[HSE] MgSc2HfO6 (space group R3): calculated direct gap Eg,dir = 6.487 eV
[rVV10] Sr4MgSe5 (space group #166): calculated direct gap Eg,dir = 2.238 eV